{"compound": "Ga3MgP5Sn", "space_group": "C2221", "method": "the study of doping limits (r2SCAN, against HSE06's band edges)", "n-type doping limit below the conduction-band bottom [eV]": 0.66, "p-type doping limit above the valence-band top [eV]": 0.90, "lower doping limit [eV]": 0.66}